Computed values

ordered Hf0.4Ti0.6N [R-3m, rhombohedral], carbon on the nitrogen site (next to 3 Hf and 3 Ti), 20% C doping / DFT-PBE / density of states within about 0.4 eV of the Fermi energy 0.351 states/eV per atom
HfNb3O8 [R-3m], neutral Nb vacancy (site 2 of 2), 36-atom cell / DFT-PBEsol (remark: doubtful: the average over energy may be far from the value at the Fermi level itself, and can even change the other way) / density of states within about 0.4 eV of the Fermi energy 0.419 states/eV per atom
D023 ZrAl3 [I4/mmm] / DFT-PBEsol / density of states within about 0.4 eV of the Fermi energy 0.273 states/eV per atom
ordered Sn0.375Si0.125Ge0.5 [P3m1, trigonal], neutral native tin interstitial, 32-atom simulation cell / DFT-PBE / density of states within about 0.4 eV of the Fermi energy 0.245 states/eV per atom
CoNi2SiGe5 [Imm2, orthorhombic] / DFT-PBE / density of states within about 0.4 eV of the Fermi energy 0.367 states/eV per atom / formation energy referenced to the Immm phases of CoNi2Si6 and CoNi2Ge6 17.10 meV atom⁻¹
La2Pt3AuSi4 [C2, monoclinic], aluminum on the silicon site (site 1 of 2), 1/12 substitution / DFT-PBEsol / density of states within about 0.4 eV of the Fermi energy 0.403 states/eV per atom
NbSi5C6 [P3m1, trigonal], boron on the carbon site (site 3 of 6), 4.17% B doping / DFT-PBE / density of states within about 0.4 eV of the Fermi energy 0.164 states/eV per atom
ordered Sn0.125Si0.375Ge0.5 [P3m1, trigonal] / LAK / density of states within about 0.4 eV of the Fermi energy 0.052 states/eV per atom
alpha-ThSi2-type LaSi2 [I41/amd], Al substituting for Si, 1 in 20 / revPBE / density of states within about 0.4 eV of the Fermi energy 0.487 states/eV per atom
niobium disilicide [P3212, trigonal] / DFT-PBE / density of states within about 0.4 eV of the Fermi energy 0.320 states/eV per atom
HfNbC2 [Pmmn, orthorhombic] / DFT-PBE / density of states within about 0.4 eV of the Fermi energy 0.286 states/eV per atom
Hf3CN2 [Fmmm, orthorhombic] / DFT-PBE / density of states within about 0.4 eV of the Fermi energy 0.224 states/eV per atom
SbGe2 [P2, monoclinic] / DFT-PBE / density of states within about 0.4 eV of the Fermi energy 0.471 states/eV per atom
NbAl12 [Im-3, cubic] / DFT-PBEsol (remark: doubtful) / density of states within about 0.4 eV of the Fermi energy 0.468 states/eV per atom
Ni3Zn2Al [P4/mmm, tetragonal], neutral zinc antisite on the aluminum site, 24-atom simulation cell / DFT (LDA) / density of states within about 0.4 eV of the Fermi energy 0.463 states/eV per atom
CoCuInSb [Pmn21] / optB86b-vdW / density of states within about 0.4 eV of the Fermi energy 0.621 states/eV per atom